Simulation summary

Task: estimate the r²SCAN result for an O atom (bonded to 1 In and 2 Ga; 3.13 Å from the defect) at an O vacancy (charge +2; the missing O was bonded to 1 Ga and 2 Zn; nearest metals Zn at 2.3 Å, Ga at 2.3 Å, Ga at 3.0 Å, Zn at 3.2 Å and Ga at 3.8 Å) in amorphous InGaZnO4 of low density (5.53 g/cm³) (remark: such values missed their lab check; a learned potential made the glass; includes a lasting rearrangement of the glass).
Answer: ¹⁷O C_Q 5.01 MHz and asymmetry ηQ of the quadrupole coupling tensor 0.61